{"compound": "In2Sn2O7", "space_group": "Fd-3m", "method": "DFT-r2SCAN", "ΔH_f [eV/atom]": -1.76}
{"compound": "Mn2Co", "space_group": "I4/mmm", "method": "DFT-r2SCAN", "root mean square Fermi velocity [10⁵ m/s]": 2.17, "ω_p,a [eV]": 1.32, "plasma frequency for light polarized along b [eV]": 1.32, "c-axis plasma frequency [eV]": 0.77}
{"compound": "TlSr2OsMo2O12", "space_group": "C2/c", "method": "DFT-r2SCAN", "bulk elastic modulus [GPa]": 46}
{"compound": "YScCu2", "space_group": "Fm-3m", "system": "(111) surface", "method": "DFT-r2SCAN", "surface energy γ [J m⁻²]": 1.36}
{"compound": "Tb2Se3", "space_group": "Fddd", "method": "r2SCAN+rVV10", "ρ [g cm⁻³]": 6.41}
{"compound": "ScHfZrCo3Si3", "space_group": "Pna21", "method": "DFT-r2SCAN", "mean formation energy of a set of vacancies [eV]": 2.33}
{"compound": "Sn2WO5", "space_group": "C2/m", "method": "DFT-HSE06", "average volume per atom [Å³ per atom]": 17.4}
{"compound": "Pb2Sc5Zr2N6", "space_group": "P6_3/mmc", "system": "element: Pb", "method": "DFT-r2SCAN", "average screening contribution to the Pb 4f7/2 shift [eV]": -0.05}
{"compound": "ZnScAlO4", "space_group": "R3m", "system": "cobalt dopant on a zinc site (CoZn)", "method": "the study of a defect (r2SCAN, against HSE06's band edges)", "defect formation energy at mid-gap under the most favorable growth conditions [eV]": 0.15}
{"compound": "Sr3Al2Si3O12", "space_group": "Ia-3d", "method": "DFT-HSE06", "computed minimum vertical gap between the valence and conduction bands [eV]": 6.40}
{"compound": "Ta8GeSiSb4N2", "space_group": "I422", "method": "DFT-r2SCAN", "ρ [g cm⁻³]": 11.01, "E_compound − E_competing phases [meV atom⁻¹]": 471, "E_coh [eV/atom]": 5.89, "Fermi-level density of states [per eV per atom]": 0.38}
{"compound": "HgCd3O4", "space_group": "Pmn2_1", "method": "DFT-r2SCAN", "ρ [g cm⁻³]": 7.53, "E_compound − E_competing phases [meV atom⁻¹]": 113, "E_coh [eV/atom]": 2.82}